Task: estimate the r²SCAN result for TiV3O8 [P2/m].
Answer: density of electronic states g(E) within roughly 0.4 eV on either side of the Fermi level 0.398 states/eV per atom, spin polarisation in the vicinity of the Fermi level 99.64 % and largest local magnetic moment (spin contribution) 1.307 Bohr magnetons